Crystal, Case, Method, Remark, Result
adsorbate-free Mo (110) facet, "C atom (bonded to 2 H, N and C; one of 2 alike) of intact adsorbed SiMe3(NEt2), θ = 0.89 nm⁻²", RPBE ΔSCF on r2SCAN+rVV10 geometries, "its lab check passed, but had no case like this", C 1s core-electron binding energy (CEBE) from EF on a scale anchored to one measured line 285.97 eV
amorphous SiO2 with 2.1 OSiMe3 and 2.1 OH per nm², surface C atom (bonded to 3 H and Si; 0.3 Å below the surface's top heavy atom; one of 9 alike), r2SCAN ΔSCF on r2SCAN+rVV10 geometries, "its lab check passed, but had no case like this; one small patch, and a learned potential made the glass; the surface is metastable, as it has a lower form", binding energy Eb of the carbon 1s level with respect to the vacuum level on a scale anchored to one measured peak 289.12 eV
"Ru(0001)-p(2×2)-O (θ = 1/4, hcp sites)", "C atom (bonded to O and 2 C) of intact adsorbed acetone, θ = 0.99 nm⁻²", PBEsol ΔSCF on r2SCAN+rVV10 geometries, -, C 1s core-electron binding energy (CEBE) from EF on a scale anchored to one measured line 285.89 eV
bare RuAl(110), "C atom (in CH3; bonded to 3 H, and to 2 Ru and Al of the surface) of reacted SiMe3(OMe) (split into C3H9OSi (on Al and Ru) and CH3 (on Al and Ru)), coverage 1.00 per nm²", PBEsol ΔSCF on r2SCAN+rVV10 geometries, "its lab check passed, but had no case like this; other products may be lower", C 1s core-electron binding energy (CEBE) from EF on a scale anchored to one measured line 284.27 eV
OH-terminated amorphous HfO₂ (6.7 OH nm⁻²), "C atom (bonded to H and 2 O) of intact adsorbed HCOOH, θ = 0.84 nm⁻²", HSE06 ΔSCF on r2SCAN+rVV10 geometries, "its lab check passed, but had no case like this; one small patch, and a learned potential made the glass; at best metastable, as a reacted form is lower; less sure, as electrons probably drifted into a level that the hole pulls down", "C 1s core ionization energy (relative to the vacuum level of the surface with no adsorbate, calibrated using one experimental peak) 294.21 eV"
bare (100)-oriented silicon surface with asymmetric dimers in a primitive (2×2) pattern, "C atom (in C5O5W; bonded to O and W; one of 5 alike) of reacted W(CO)6 (split into C5O5W (on Si) and CO (on Si)), θ = 0.85 nm⁻²", HSE06 ΔSCF on r2SCAN+rVV10 geometries, "its lab check passed, but had no case like this; other products may be lower; less sure, as electrons probably drifted into a level that the hole pulls down", "C 1s core ionization energy (relative to the vacuum level of the surface with no adsorbate, calibrated using one experimental peak) 292.16 eV"
(0001)-oriented α-Al₂O₃ with its surface hydroxylated to 15.3 bridging OH per nm², "C atom (in CH3O3S, which has no bond to the surface; bonded to 3 H and S) of reacted MeSO3H (split into CH3O3S (with no bond to the surface) and H (on O)), θ = 0.73 nm⁻²", r2SCAN ΔSCF on r2SCAN+rVV10 geometries, "its lab check passed, but had no case like this; other products may be lower", "C 1s core ionization energy (relative to the vacuum level of the surface with no adsorbate, calibrated using one experimental peak) 290.07 eV"
Ir(111) with a quarter monolayer of O adsorbed at fcc hollows in a (2×2) pattern, "C atom (bonded to 3 H and N; one of 6 alike) of intact adsorbed SiH(NMe2)3, θ = 0.98 nm⁻²", r2SCAN ΔSCF on r2SCAN+rVV10 geometries, "its lab check passed, but had no case like this; at best metastable, as a reacted form is lower", C 1s core-electron binding energy (CEBE) from EF on a scale anchored to one measured line 285.19 eV